formula	method	remark	segregation energy relative to the same defect in bulk RhAl (negative = favourable) [eV]
diffusion of the pair of substitutional Cu and a vacancy on Rh sites along the Σ3 (112)[1-10] symmetric tilt grain boundary in CsCl-type RhAl	RPBE	not checked against measurements	-0.79